Simulation summary

yttrium oxytungstate (Cmce) by r2SCAN meta-GGA (remark: doubtful) => hole effective mass (harmonic mean over directions) 1.556 mₑ
La3YO6 (P3m1), -1% uniaxial strain along [1-100] by GGA-PBE (remark: doubtful) => hole effective mass (harmonic mean over directions) 2.305 mₑ
Ca2Zn3Se2Te3 (R3m) by GGA-PBE => hole effective mass (harmonic mean over directions) 0.381 mₑ
ZrSnSSe3 (P3m1), -1.2% biaxial strain in the (0001) plane by r²SCAN+D3(BJ) => hole effective mass (harmonic mean over directions) 0.518 mₑ, E_strained − E_unstrained 3.459 meV per atom, average in-plane normal stress (+ tensile, − compressive) -1.823 GPa
Ga8Te3Se3S2 (Pm), +6.75% shear, axes [100] and [010] by PBE+D3 => hole effective mass (harmonic mean over directions) 0.217 mₑ
BaSrZr2O6 (Amm2), +1.5% shear, axes [010] and [001] by GGA-PBEsol (remark: doubtful) => hole effective mass (harmonic mean over directions) 1.432 mₑ
Ga4TeSe3 (P3m1) by PBE+D3(BJ) => hole effective mass (harmonic mean over directions) 0.152 mₑ
AgBiNH (R3m) by rev-vdW-DF2 => hole effective mass (harmonic mean over directions) 0.612 mₑ
GaIn6P7 (R3m), -2.4% (0001) biaxial strain, out-of-plane dimension fixed by GGA-PBEsol => hole effective mass (harmonic mean over directions) 0.158 mₑ, E_strained − E_unstrained 15.40 meV per atom, average in-plane normal stress (+ tensile, − compressive) -4.392 GPa
Cd3InScO6 (R3m) by GGA-PBE => hole effective mass (harmonic mean over directions) 1.210 mₑ
ZrHfO4 (P21) by GGA-PBEsol (remark: doubtful) => hole effective mass (harmonic mean over directions) 2.621 mₑ
MgCd2Zn3O6 (P3m1), +2% equibiaxial strain in (0001) by PBE+D3(BJ) (remark: doubtful: the gap is so narrow that the bands may be inverted) => hole effective mass (harmonic mean over directions) 0.507 mₑ
Pb7Bi4Se13 (C2/m) by DFT-LDA => hole effective mass (harmonic mean over directions) 1.108 mₑ
Cs2HfS3 (P21/m), -0.75% uniaxial strain along [001] by GLLB-SC (remark: doubtful) => hole effective mass (harmonic mean over directions) 0.995 mₑ
Al4PAs3 (R3m) by r2SCAN meta-GGA => hole effective mass (harmonic mean over directions) 0.304 mₑ
AlB3N4 (R3m), under an applied pressure of 4.5 GPa by GGA-PBE (remark: doubtful) => hole effective mass (harmonic mean over directions) 0.920 mₑ
Ti3GeO8 (Cm) by GGA-PBEsol => hole effective mass (harmonic mean over directions) 2.122 mₑ
Mg4Zn3O7 (R-3m), under uniaxial strain of +1.5% in the [1-100] direction by r2SCAN meta-GGA => hole effective mass (harmonic mean over directions) 1.288 mₑ, E_strained − E_unstrained 1.722 meV per atom, longitudinal stress in uniaxial tension (+) or compression (−) 4.002 GPa
Li8SeS3 (Pm-3m) by GGA-PBE => hole effective mass (harmonic mean over directions) 0.686 mₑ
HfSnS4 (P-3m1), under an applied pressure of 0.5 GPa by GLLB-SC => hole effective mass (harmonic mean over directions) 0.749 mₑ
cubic K2SnBr6 (Fm-3m), +1.6% biaxial strain in the (001) plane, other dimensions held by r2SCAN meta-GGA (remark: doubtful) => hole effective mass (harmonic mean over directions) 1.192 mₑ
lithium hexafluoromanganate(IV) (P-3m1), -2% equibiaxial strain in (0001) by GGA-PBEsol (remark: doubtful) => hole effective mass (harmonic mean over directions) 5.574 mₑ
GeSi3O8 (P2/m) by DFT-LDA => hole effective mass (harmonic mean over directions) 1.268 mₑ
KSc2TaO6 (P4mm) by r2SCAN meta-GGA (remark: doubtful) => hole effective mass (harmonic mean over directions) 2.098 mₑ